First-principles data

GdPt3 in Pm-3m, No. 221, (111) facet, d_slab = 7.1 Å by r²SCAN => E_surf 1.6 J/m^2
Ga2Al2P3As in Cm, (010) surface, 7.9 Å film by HSE06@PBE => E_vac − E_CBM 3.9 eV
In2CS in R3m, No. 160, (11-20) facet, d_slab = 5.8 Å by PBE0 => calculated Eg 1.7 eV
W3S4Se2 in Cm by r2SCAN0 => calculated max. energy gap near EF 2.313 eV, calculated occupied-unoccupied gap 2.313 eV